{"compound": "NH₂/NH-terminated β-Si₃N₄(0001) (6.0 NH₂/nm², 6.0 NH/nm²)", "system": "etch step (*N)2HfF2 + H2O(g) → (*N)HfF2(OH) + *NH (H2O breaking the Hf-N back bond; once the site has reacted with 1 HF; Hf in place of the reacting Si atom; the site also has a dative bond to *NH; the site also has a dative bond to *NH2), lateral cell size: 1.50 nm²", "method": "RPBE//r2SCAN+rVV10", "remark": "r2SCAN+rVV10 missed its lab check on barriers; a higher saddle may lie on the way", "activation energy from the adsorbed state [eV]": 1.77, "transition-state energy relative to the separated reactants [eV]": 1.56, "reverse activation energy [eV]": 2.21}
{"compound": "a-WO₃ with 4.1 OH/nm² (W native oxide model)", "system": "reaction Ru(tmm)(CO)3 → Ru(tmm)(CO)2* + CO (Ru(tmm)(CO)3 = tricarbonyl(trimethylenemethane)ruthenium), 1.46 nm² periodic slab model", "method": "rev-vdW-DF2//r2SCAN+rVV10", "remark": "r2SCAN+rVV10 missed its lab check on barriers; one patch of a glass that a learned potential made", "activation barrier from the adsorbed state [eV]": 1.65, "transition-state energy relative to the separated reactants [eV]": 1.06}
{"compound": "methylated amorphous SiO2 (a model of SiOCH), with 2.8 Si-CH3 and 1.4 OH per nm²", "system": "reaction O-H* + TiBr4 → O-TiBr3* + HBr, 1.45 nm² cell", "method": "ωB97M-V//r2SCAN+rVV10", "remark": "r2SCAN+rVV10 missed its lab check on barriers; one patch of a glass that a learned potential made; the slab may have a lower form", "activation barrier from the adsorbed state [eV]": 0.67, "transition-state energy relative to the separated reactants [eV]": 0.05}
{"compound": "otherwise clean Si(001)-2×1", "system": "reaction SiH2* → SiH* + H* (decomposition of an adsorbed fragment; the group's H moves to a surface Si atom that is bonded to its site) bridging neighbouring atoms of two dimers in one row (Si and Ge), 2.36 nm² cell", "method": "rev-vdW-DF2//r2SCAN+rVV10", "remark": "r2SCAN+rVV10 missed its lab check on barriers; a state with two lone dangling bonds may have a lower, spin-polarized form", "ΔE‡ [eV]": 0.69, "reverse activation energy [eV]": 0.82}
{"compound": "dimer-reconstructed Si(100)-(2×1) surface with each dimer atom capped by one H", "system": "etch step (*Si)2SiF2 + HF(g) + HF(g) → (*Si)SiF3 + *SiH + HF(g) (HF breaking the Si-Si back bond, with a second HF as the proton's relay; once the site has reacted with 1 HF), in-plane supercell area: 1.18 nm2", "method": "r2SCAN+rVV10", "remark": "this method missed its lab check on barriers; other bonds change too", "activation energy from the adsorbed state [eV]": 1.53, "transition-state energy relative to the separated reactants [eV]": 0.82, "reverse reaction barrier with the products still adsorbed [eV]": 2.35}
{"compound": "amorphous Si₂N₂O slab bearing NH₂ (1.7 nm⁻²), OH (3.4 nm⁻²) and NH (3.4 nm⁻²)", "system": "reaction N-H* + SiHCl3 → N-SiHCl2* + HCl, 1.18 nm² periodic slab model", "method": "ωB97M-V//r2SCAN+rVV10", "remark": "r2SCAN+rVV10 missed its lab check on barriers; includes a surface proton's move; its edge-sharing tetrahedra may be unusually reactive; one patch of a glass that a learned potential made; the slab has a lower form", "activation barrier from the adsorbed state [eV]": 0.43}
{"compound": "a-HfO₂ with an OH site density of 6.7 sites/nm²", "system": "reaction O-H* + Hf(OtBu)4 → O-Hf(OtBu)3* + tBuOH (Hf(OtBu)4 = tetrakis(tert-butoxo)hafnium) at a full inhibitor layer of bis(dimethylamino)dimethylsilane (bound by SiMe2(NMe2)2 + H* → SiC4H12N* + C2H7N; 1.7 per nm²), less one molecule per cell,, 1.19 nm² periodic slab model", "method": "rev-vdW-DF2//r2SCAN+rVV10", "remark": "not checked against measurements; crowded by its periodic images; one patch of a glass that a learned potential made", "activation barrier from the adsorbed state [eV]": 0.58}
{"compound": "Ge(100)-(2×1), with one Cl on each dimer atom", "system": "etch step H(g) → H (on its neighbour Ge), with the surface's Ge-Ge parted (the first reaction of H• near the Ge-Ge back bond of (*Ge)2GeCl2; once the site has reacted with 1 Cl2), 1.28 nm² cell", "method": "RPBE//r2SCAN+rVV10", "remark": "r2SCAN+rVV10 missed its lab check on barriers; a lower path may exist; another bond may react more easily; includes the strain of a crowded layer; semilocal DFT tends to lower or remove radicals' barriers; the saddle may be that of another motion", "activation energy from the adsorbed state [eV]": 0.09, "transition-state energy relative to the separated reactants [eV]": 0.19, "reverse activation energy [eV]": 1.15, "highest overall barrier between any state and a later state on the energy profile [eV]": 0.19}